crystal & symmetry & functional & result \\
\hline
Y2Rh3PtGa4 & P-4m2 & r2SCAN & unscreened free-carrier plasma energy ħω_p 4.48 eV; minimum unscreened plasma energy over polarizations 3.63 eV; lowest plasmon frequency 13.82 eV; localized surface plasmon resonance quality factor −ε$_{1}$/ε$_{2}$ at 633 nm 0.28; opaque-surface solar absorptance α$_{sol}$ 37 %; daylight transmittance of a 10 nm film 30 % \\
tetragonal MgZr$_{4}$Ir$_{5}$ & P4/mmm & r2SCAN & CIELAB lightness L* 72; CIELAB red-green coordinate a* 5; b* 2; CIELAB chroma C* 5 \\